{"formula": "NiSi₂ film grown by thermal ALD from sequential Ni(CO)₄ and Si₃H₈ exposures, in that order, on Si-terminated NiSi₂(111)", "case": "doses: 10 Pa for 2 s then 100 Pa for 10 s, with 5 s purges", "xc": "a mean-field microkinetic model on optB88-vdW//rev-vdW-DF2 (worse than guessing on published processes)", "remark": "this model missed its lab check; growth from the precursor alone may be false; the model has no sink for the precursor's carbon, so any that stays limits growth; unlimited, CVD-like growth from an endless supply of gas", "net Ni growth per cycle (300 °C) [atoms/nm²]": 4.4, "net Si growth per cycle (300 °C) [atoms/nm²]": 8.8, "net Ni growth per cycle (400 °C) [atoms/nm²]": 5.8, "net Si growth per cycle (400 °C) [atoms/nm²]": 12}
{"formula": "thermal ALD of NiSi on Ni/Si-terminated NiSi(111) from Ni(dmap)2, then SiH4, then H2", "case": "doses: 10 Pa for 2 s then 100 Pa for 10 s then 100 Pa for 10 s, with 5 s purges, dmap: 1-dimethylamino-2-propoxide", "xc": "a mean-field microkinetic model on optB88-vdW//rev-vdW-DF2 (worse than guessing on published processes)", "remark": "this model missed its lab check; the precursor already loosens a ligand as it lands; the model has no sink for the precursor's carbon, so any that stays limits growth; saturation is unsure, as dense layers rebuild the surface; self-limited growth, off the film's composition, with solid SiO2 favoured", "net Ni growth per cycle (400 °C) [atoms/nm²]": 1.4, "net Si growth per cycle (400 °C) [atoms/nm²]": 2.6}
{"formula": "thermal atomic layer deposition of Ni₂Si by sequential exposure to Ni(CH₂CHCH₂)₂, SiH₄ and H₂ on the Ni-terminated (100) surface of δ-Ni₂Si (lattice parameters b < a < c)", "case": "doses: 10 Pa for 2 s then 100 Pa for 10 s then 100 Pa for 10 s, with 5 s purges", "xc": "a mean-field microkinetic model on rev-vdW-DF2 (worse than guessing on published processes)", "remark": "this model missed its lab check; growth from the precursor alone may be false; the precursor already loosens a ligand as it lands; the model has no sink for the precursor's carbon, so any that stays limits growth; saturation is unsure, as dense layers rebuild the surface; unlimited, CVD-like growth from an endless supply of gas, off the film's composition, with solid C favoured; the amount may depend on the film's assumed reach", "net Ni growth per cycle (200 °C) [atoms/nm²]": 49, "net Si growth per cycle (200 °C) [atoms/nm²]": 98, "net Ni growth per cycle (300 °C) [atoms/nm²]": 670, "net Si growth per cycle (300 °C) [atoms/nm²]": 1300}